{"compound": "bare, unpassivated (110) InP", "system": "surface P atom (bonded to 3 In, and to N of the adsorbate; 0.3 Å below the adsorbate-free surface's top heavy atom) beside reacted Sn(NMe2)4 (split into C6H18N3Sn (on In) and C2H6N (on P)), at a coverage of 0.68/nm²", "method": "PBEsol ΔSCF on r2SCAN+rVV10 geometries", "remark": "its lab check passed, but had no case like this; other products may be lower", "P 2p3/2 core ionization energy (relative to the vacuum level of the surface with no adsorbate, calibrated using one experimental peak) [eV]": 134.55, "P 2p3/2 binding energy shift relative to the substrate peak [eV]": 1.04}